Calculated properties

InGaZnO4 with an amorphous structure, O atom (bonded to 1 In, 1 Ga and 1 Zn; 3.49 Å from the defect) at interstitial H (charge -1; as a hydroxyl; nearest metals Ga at 2.5 Å, Zn at 2.7 Å, In at 3.0 Å, In at 3.2 Å and Zn at 3.6 Å) / HSE06 on r2SCAN geometries (remark: such values missed their lab check; a learned potential made the glass; metals trap two of the electrons, and in HSE06 such forms are almost never as stable as charge +1; includes a lasting rearrangement of the glass; the sign means little, as η is near 1) / nuclear quadrupole coupling constant C_Q of ¹⁷O: -4.94 MHz